DFT results

cubic antiperovskite Mn3AgN by PBEsol (remark: not the ground state) -> E_form -0.08 eV/atom
ordered TcAs1.5P2.5 (P1) by PET-OMat-S (machine-learned potential) -> E_form -0.25 eV/atom
SnSi3CGe3 (Amm2) by PET-OMAD-S (machine-learned potential) -> E_form 0.36 eV/atom
Ba2In3Ge (R-3m) by AM05 -> E_form -0.46 eV/atom
Mg2AuIn (Fm-3m) by LDA -> E_form -0.34 eV/atom
NaCu3O2 (P2) by PBEsol -> E_form -0.62 eV/atom
Ti5Ta (P-62m) by r2SCAN -> E_form 0.06 eV/atom
LaScS3 (Cmcm) by r2SCAN -> E_form -2.41 eV/atom